Calculated properties

bare Ru(0001), band of the Ru-C stretch of CH bonded to two C, Pt and Ru (mixed with the skeletal bend at CH bonded to two C, Pt and Ru; 2 modes per cell) at the reacting site after the step Pt(MeCp)Me3 → C9H15Pt* + H* (Pt(MeCp)Me3 dissociates at a C-H bond of the ring's methyl), 1.0 nm² cell / r2SCAN+rVV10 (remark: such values missed their lab check in r2SCAN+rVV10; the product may have lower forms) / harmonic vibrational frequency of the band's lowest mode: 331 cm-1 / harmonic vibrational frequency of the band's highest mode: 352 cm-1
β-Si₃N₄(0001) surface terminated with 6.0 NH₂ and 6.0 NH per nm², band of the Si-N stretch of NH2 bonded to Si (mixed with the motion of the slab's own bonds; the higher in wavenumber of 2 such; 3 modes per cell) at the reacting site after the step Ru(dmbd)(CO)3 → Ru(dmbd)(CO)2* + CO (dmbd = 2,3-dimethylbutadiene), computational cell 1.5 nm² in area / r2SCAN+rVV10 (remark: such values missed their lab check in r2SCAN+rVV10; the product may have lower forms) / harmonic vibrational frequency of the band's lowest mode: 864 cm-1 / harmonic vibrational frequency of the band's highest mode: 880 cm-1
clean Si(111)-2×2 with adatoms, band of the symmetric Ge-H stretch of GeH3 bonded to Si (2 modes per cell) at the reacting site after the step Ge2H6(g) → GeH3* + GeH3* (at an adatom and the nearest rest atom (bare Si and bare Si)), computational cell 1.5 nm² in area / r2SCAN+rVV10 (remark: the product may have lower forms) / harmonic vibrational frequency of the band's lowest mode: 2109 cm-1 / harmonic vibrational frequency of the band's highest mode: 2120 cm-1
a-InGaZnO₄ terminated by OH at an areal density of 6.9 nm⁻², band of the symmetric C-H stretch of CH3 bonded to C (2 modes per cell) at the reacting site after the step O-AlMe(OiPr)* + H2O → O-Al(OH)(OiPr)* + CH4 (earlier: AlMe2(OiPr) monomer binds at O-H and loses Me as CH4), computational cell 1.2 nm² in area / r2SCAN+rVV10 (remark: such values missed their lab check in r2SCAN+rVV10; one small patch, and a learned potential made the glass; the product may have lower forms) / harmonic vibrational frequency of the band's lowest mode: 2997 cm-1 / harmonic vibrational frequency of the band's highest mode: 3019 cm-1 / vibrational wavenumber (harmonic, probing field normal to the surface): 3018 cm-1 / IR frequency in the harmonic approximation, with the E-field along the surface: 3003 cm-1
hydroxylated α-cristobalite SiO₂(101) (single silanols, 4.9 OH/nm²), band of the rock of CH3 bonded to O (4 modes per cell) at the reacting site after the step O-Hf(OMe)3* → O-HfH(OMe)2* + H2C=O (earlier: Hf(OMe)4 monomer binds at O-H and loses OMe as MeOH), computational cell 1.6 nm² in area / r2SCAN+rVV10 (remark: such values missed their lab check in r2SCAN+rVV10; the product may have lower forms) / harmonic vibrational frequency of the band's lowest mode: 1172 cm-1 / harmonic vibrational frequency of the band's highest mode: 1183 cm-1
bare Ir(111), band of the antisymmetric Ir-O stretch of O bonded to three Ir (2 modes per cell) at the reacting site after the step OH* → O* + H* (earlier: OH is adsorbed alone), 1.0 nm² cell / r2SCAN+rVV10 (remark: such values missed their lab check in r2SCAN+rVV10; the product may have lower forms) / harmonic vibrational frequency of the band's lowest mode: 372 cm-1 / harmonic vibrational frequency of the band's highest mode: 382 cm-1
bare Rh(111), band of the antisymmetric deformation of CH3 bonded to N (the lower in wavenumber of 2 such; 2 modes per cell) at the reacting site after the step SiMe3(NMe2) → SiMe3* + NMe2*, 1.0 nm² cell / r2SCAN+rVV10 (remark: such values missed their lab check in r2SCAN+rVV10; the product may have lower forms) / harmonic vibrational frequency of the band's lowest mode: 1377 cm-1 / harmonic vibrational frequency of the band's highest mode: 1399 cm-1
sphalerite-type ZnS(110) with a 2:1 mix of molecular and dissociated (SH + H) H₂S, totaling one molecule per surface Zn, band of the rock of SH2 bonded to Zn (mixed with the wag of SH2 bonded to Zn; 3 modes per cell) at the reacting site before the step S-H* + SiMe3(NMe2) → S-SiMe3* + HNMe2, computational cell 1.2 nm² in area / r2SCAN+rVV10 / harmonic vibrational frequency of the band's lowest mode: 584 cm-1 / harmonic vibrational frequency of the band's highest mode: 610 cm-1